Compound  Case  Functional  Remark  D_0 [eV]
gas-phase bond fission of HfH2F2 yielding HfHF2 + H  -  ωB97M-V//ωB97X-D3(BJ)  not checked against measurements  3.46
gas-phase dissociation TiCp(OH)3 → Ti(OH)3 + Cp  -  B2GP-PLYP-D3(BJ)//ωB97X-D3(BJ)  not checked against measurements  3.11
the gas-phase dissociation GeMe2Br → GeMeBr + CH3  -  PBE0-D3(BJ)//ωB97X-D3(BJ)  not checked against measurements  1.77
homolytic cleavage of the Sc–F bond in gaseous ScF  -  r2SCAN-D4//ωB97X-D3(BJ)  not checked against measurements  6.53
the gas-phase dissociation BF3(SMe2) → BF3 + Me2S  -  ωB97M-V//ωB97X-D3(BJ)  not checked against measurements  0.42
the gas-phase dissociation SnCl4(SMe2) → SnCl3(SMe2) + Cl  -  B2GP-PLYP-D3(BJ)//ωB97X-D3(BJ)  not checked against measurements  3.34
gas-phase dissociation SbH2Ph → SbHPh + H  -  ωB97M-V//ωB97X-D3(BJ)  not checked against measurements  2.71
gas-phase bond fission of IrO2H yielding Ir(O)H + O  -  CCSD(T)//ωB97X-D3(BJ)  not checked against measurements; some of this molecule's thresholds have a large triples correction  6.12
the gas-phase dissociation RhF2(NH2) → RhF(NH2) + F  -  r2SCAN-D4//ωB97X-D3(BJ)  not checked against measurements; a ground state's spin is unsure  3.85
gas-phase fragmentation of Zn(OSiH3) into atomic zinc and SiH3O  -  r2SCAN-D4//ωB97X-D3(BJ)  not checked against measurements  2.11
loss of NH2 from AsH2(NH2) to give AsH2 in the gas phase  -  r2SCAN-D4//ωB97X-D3(BJ)  not checked against measurements  2.50
gas-phase bond fission of SiF(NH3) yielding Si(NH3) + F  -  ωB97M-V//ωB97X-D3(BJ)  not checked against measurements  5.97
the gas-phase dissociation GaMe2(OAc) → GaMe(OAc) + CH3  -  ωB97M-V//ωB97X-D3(BJ)  not checked against measurements  3.34
loss of CO from CoH(CO)4 to give CoH(CO)3 in the gas phase  -  ωB97M-V//ωB97X-D3(BJ)  not checked against measurements  1.35
gas-phase dissociation GeCl3(StBu) → GeCl3 + StBu  -  PBE0-D3(BJ)//ωB97X-D3(BJ)  not checked against measurements  3.03
gas-phase bond fission of SnH3(OH) yielding SnH2(OH) + H  -  PBE0-D3(BJ)//ωB97X-D3(BJ)  not checked against measurements  3.02
gas-phase dissociation W(NtBu)2(NMe2)2 → W(NtBu)2(NMe2) + NMe2  -  B2GP-PLYP-D3(BJ)//ωB97X-D3(BJ)  not checked against measurements  3.88
the gas-phase dissociation BH3(OMe2) → BH3 + Me2O  -  PBE0-D3(BJ)//ωB97X-D3(BJ)  not checked against measurements  0.81
gas-phase dissociation AlEtCl2 → AlCl2 + C2H5  -  r2SCAN-D4//ωB97X-D3(BJ)  not checked against measurements  3.02
gas-phase fragmentation of As(OH) into atomic arsenic and OH  -  PBE0-D3(BJ)//ωB97X-D3(BJ)  not checked against measurements  3.20
gas-phase dissociation Mo(NtBu)H → Mo(NtBu) + H  -  CCSD(T)//ωB97X-D3(BJ)  not checked against measurements; some of this molecule's thresholds have a large triples correction; a ground state's spin is unsure; spin-contaminated  2.90
gas-phase bond fission of InCl2(NSi2H6) yielding InCl(NSi2H6) + Cl  -  CCSD(T)//ωB97X-D3(BJ)  not checked against measurements  3.79
homolytic cleavage of the Li–Br bond in gaseous LiBr  -  B2GP-PLYP-D3(BJ)//ωB97X-D3(BJ)  not checked against measurements  4.13
gas-phase bond fission of GeCl3(OH) yielding GeCl2(OH) + Cl  -  CCSD(T)//ωB97X-D3(BJ)  not checked against measurements  3.94
gas-phase dissociation GeMe2(OMe)2 → GeMe(OMe)2 + CH3  -  B2GP-PLYP-D3(BJ)//ωB97X-D3(BJ)  not checked against measurements  3.41
gas-phase bond fission of CH2FCHF yielding CH2FCF + H  parent molecule: 1,2-difluoroethyl radical  r2SCAN-D4//ωB97X-D3(BJ)  not checked against measurements  4.06
the gas-phase dissociation AlHI → AlH + I  -  B2GP-PLYP-D3(BJ)//ωB97X-D3(BJ)  not checked against measurements  2.25
the gas-phase dissociation MnO2Cl → MnO2 + Cl  -  B2GP-PLYP-D3(BJ)//ωB97X-D3(BJ)  not checked against measurements; a ground state's spin is unsure; spin-contaminated  3.65
the gas-phase dissociation AlH3(AsH3) → AlH3 + AsH3  -  CCSD(T)//ωB97X-D3(BJ)  not checked against measurements  0.42
the gas-phase dissociation Fe(CO)3(OH2) → Fe(CO)2(OH2) + CO  -  ωB97M-V//ωB97X-D3(BJ)  not checked against measurements; spin-contaminated  1.30
gas-phase dissociation SeCl(NEtMe) → Se(NEtMe) + Cl  -  PBE0-D3(BJ)//ωB97X-D3(BJ)  not checked against measurements  2.58
gas-phase bond fission of ZnI2 yielding ZnI + I  -  ωB97M-V//ωB97X-D3(BJ)  not checked against measurements  3.13